Calculated properties

Zn2KRbSb2 in #164 by LDA → average electron effective mass 0.06 m_0